r²SCAN predicts that In2Al3AgSe8 (P-4, #81) has a calculated energy gap of 1.08 eV.
vdW-DF-cx gives molybdenum mononitride (P63/mmc, #194) a density of electronic states g(E) within roughly 0.4 eV on either side of the Fermi level of 0.443 states/eV per atom.
r²SCAN gives GaIn5Sb6 (Pmm2, #25) an a-axis lattice constant of 4.587 Å, a b of 13.77 Å and a c-axis lattice parameter of 6.479 Å.
r²SCAN gives v(Ba)⁰ (site 2 of 2) in PtBa6S5 (C2/m, #12) (36-atom cell, from the pure elements) an E_form of 7.76 eV.
r²SCAN predicts that a (100) slab of BiTi3 (I4/mcm, #140) (10.7 Å film) has a surface energy σ of 1.17 J/m².
optB86b-vdW gives L12 Co3Ta a density of electronic states g(E) within roughly 0.4 eV on either side of the Fermi level of 1.062 states/eV per atom.
r²SCAN predicts that Zn substituting for Pt (site 2 of 2) in Pt3Si (Pnma) (1 in 24) has an a-axis lattice constant of 5.656 Å, a b of 7.565 Å, a c-axis lattice parameter of 5.562 Å, an avg. dopant–NN distance (2 neighbors) of 2.659 Å and a volume change per atom of 0.242 %.
HSE06 predicts that the (110) surface of Fr3FeF6 (Fm-3m) (6.8 Å film) has an ionisation energy of 6.86 eV.
r²SCAN gives Ga(i)⁰ in GaBa (R-3m, #166) (28-atom cell, Ba-rich) (remark: doubtful) an E_form of 1.16 eV.
LDA gives Al(Si) in Mo3V3Si2 (R32, #155) (1 in 8) (remark: doubtful: it includes the strain energy of another functional's geometry) an energy of substitution of 0.94 eV.
LDA gives Mo2AlTaNb4 (P4/mmm, #123) a density of electronic states g(E) within roughly 0.4 eV on either side of the Fermi level of 0.817 states/eV per atom.
rMS-RPBEl predicts that AlTi2N MAX phase has a V/N of 13.3 Å³/atom.
GGA-PBEsol gives Sb substituting for Sn (site 3 of 4) in SnGeTe2 (Cm) (1 in 12) a calculated ε(lowest unoccupied) − ε(highest occupied) of 0.000 eV and a calculated largest energy gap near the Fermi level of 0.360 eV.
PET-MAD-S 1.6 (machine-learned potential) gives a (100) slab of Sn6AuPdSb2 (C2, #5) (5.8 Å film) (remark: doubtful: the cells may differ in a second way, such as a distortion that only some of them made, so their differences needn't come from the stated change) a surface energy σ of 0.33 J/m².
HSE06 gives a (110) slab of Zn2CdRb2O4 (C2/m, #12) (9.8 Å film) (remark: doubtful: the reference from which the result counts may be unsound) a surface energy σ of 0.42 J/m².
rVV10 predicts that the (11-20) surface of Ti2Mo3 (R-3m) (13.2 Å film) (remark: doubtful: it includes the strain energy of another functional's geometry) has a surface energy σ of 2.58 J/m².
MVS predicts that a (11-20) slab of rhombohedral strontium uranate (5.8 Å film) has an ionisation energy of 4.89 eV.
HSE06 gives Te(P) in a sheet of AlLiP2S6 (1 in 8) an ionisation energy of 6.15 eV.
HSE06 predicts that CaSr3Ge2S8 (C2, #5) has a calculated energy gap of 3.33 eV.
r²SCAN gives La4SbTe2Se (P2/m, #10) a V/N of 33.1 Å³/atom.
PBEsol+DMFT predicts that Y(Mo) in 2H-molybdenum diselenide (P63/mmc, #194) (1 in 8) has a maximum dynamically screened moment of a d shell in the paramagnetic state of 0.453 Bohr magnetons and a largest unscreened (instantaneous) d-shell local moment of 1.802 Bohr magnetons.
GGA-PBEsol predicts that Hf(Ti) (12-fold site) in Ga2Ti6P (P-62m, #189) (1 in 18) has an energy of substitution of 0.45 eV.
GGA-PBEsol predicts that NbZr4C5 (R-3m, #166) has a compression modulus of 252 GPa.
SevenNet-l3i5 (machine-learned potential) gives the (001) surface of CeRu4Sn6 (I-42m) (14.6 Å film) a surface energy σ of 1.02 J/m².
GGA-PBEsol predicts that the (110) surface of TaNb2W3 (P4/mmm) (4.5 Å film) has a density of electronic states g(E) within roughly 0.2 eV on either side of the Fermi level of 1.258 states/eV per atom.
AM05 predicts that a (110) slab of NiTiZr2 (P4mm, #99) (6.5 Å film) has a work function φ of 2.94 eV.
vdW-DF3-opt1 gives Sn(C) in Si3CGe2 (C2221, #20) (1 in 4) a calculated ε(lowest unoccupied) − ε(highest occupied) of 0.000 eV.
PBEsol+DMFT predicts that a (100) slab of CoFeSrSi2 (I-4m2, #119) (9.9 Å film) has a maximum dynamically screened moment of a d shell in the paramagnetic state of 1.662 Bohr magnetons and a largest unscreened (instantaneous) d-shell local moment of 2.138 Bohr magnetons.
SOGGA predicts that K(Sr) in ZnCa2SrN (Pmmm, #47) (1 in 6) has a density of electronic states g(E) within roughly 0.4 eV on either side of the Fermi level of 0.695 states/eV per atom.
r²SCAN gives Sn(Sb) (next to 3 Al and 1 In) in Al3GaInSb5 (Cm, #8) (10% Sn) an a-axis lattice constant of 22.96 Å, a b of 4.422 Å, a c-axis lattice parameter of 6.230 Å, an avg. dopant–NN distance (4 neighbors) of 2.684 Å and a volume change per atom of 0.064 %.
GGA-PBEsol predicts that a neutral Nb-on-Pd antisite in TaNb6Pd (I4/mmm) (32-atom cell) has a density of electronic states g(E) within roughly 0.4 eV on either side of the Fermi level of 0.963 states/eV per atom.
HSE06 gives a (100) slab of AlGa2MgCa (I-4m2, #119) (6.4 Å film) a work function φ of 3.82 eV.